Calculated properties

At the HSE level, a neutral strontium vacancy defect (site 1 of 2) in Sr3TaGa2O9 (space group P-3m1, trigonal) (30-atom simulation cell) shows a near-Fermi-level density of states (DOS, window half-width ≈ 0.4 eV) of 0.415 states/eV per atom.
At the r2SCAN+D3(BJ)-ATM level, a neutral Zr-on-V antisite in a sheet of Zr2VSe6 (36-atom cell) shows a near-Fermi-level density of states (DOS, window half-width ≈ 0.4 eV) of 0.259 states/eV per atom, a spin polarization around the Fermi energy of 73.59 %, a net spin magnetization integrated over the cell of 3.412 μ_B and a maximum local spin moment of 1.358 μ_B.
According to SOGGA11, lead on the aluminum site (site 1 of 2) in AgAl4 (space group I4/m, tetragonal) (1 out of 32) has a near-Fermi-level density of states (DOS, window half-width ≈ 0.4 eV) of 0.389 states/eV per atom.
At the LDA level, antimony on the titanium site in NiAs-type TiS (1 out of 18) shows a near-Fermi-level density of states (DOS, window half-width ≈ 0.4 eV) of 0.661 states/eV per atom.
According to GGA-PBEsol, nickel on the cobalt site (12-fold site) in Co4N (space group Pm-3m, cubic) (1 out of 32) has a near-Fermi-level density of states (DOS, window half-width ≈ 0.4 eV) of 1.194 states/eV per atom, a spin polarization around the Fermi energy of -68.30 %, a net spin magnetization integrated over the cell of 48.06 μ_B and a maximum local spin moment of 1.942 μ_B.
According to HSE, neutral antisite iridium on the rhodium sublattice (next to 2 Ir and 10 Rh) in IrRh3 (space group Pmmm, orthorhombic) (32-atom simulation cell) has a near-Fermi-level density of states (DOS, window half-width ≈ 0.4 eV) of 0.888 states/eV per atom.
According to r2SCAN+rVV10, Fe substituting for Ni (site 2 of 2) in RhNi4Cu15 (space group P4/mmm) (25% Fe) has a near-Fermi-level density of states (DOS, window half-width ≈ 0.4 eV) of 0.697 states/eV per atom, a spin polarization around the Fermi energy of -13.48 %, a net spin magnetization integrated over the cell of 3.135 μ_B and a maximum local spin moment of 3.131 μ_B.
At the HSE level, Mg3Ag2Ga9 (space group C2/m) (remark: doubtful) shows a near-Fermi-level density of states (DOS, window half-width ≈ 0.4 eV) of 0.233 states/eV per atom.
At the r2SCAN+D3(BJ) level, Pd3Cu13 (space group Amm2, orthorhombic) shows a near-Fermi-level density of states (DOS, window half-width ≈ 0.4 eV) of 0.286 states/eV per atom.
At the GGA-PBEsol level, Sc3RhNi2Si3 (space group Amm2) shows a near-Fermi-level density of states (DOS, window half-width ≈ 0.4 eV) of 0.517 states/eV per atom.
According to HSE, Au substituting for Pd in Y2PdGa (space group P21/m) (1 in 8) (remark: doubtful: the k-mesh, or the interpolation on it, may be too coarse) has a near-Fermi-level density of states (DOS, window half-width ≈ 0.4 eV) of 0.441 states/eV per atom.
At the GGA-PBEsol level, ScHfZr5Ti (space group Amm2) shows a near-Fermi-level density of states (DOS, window half-width ≈ 0.4 eV) of 1.057 states/eV per atom and an alloy formation enthalpy from the Amm2 parent compounds ScHfZr6 and ScHfTi6 of 14.98 meV/atom.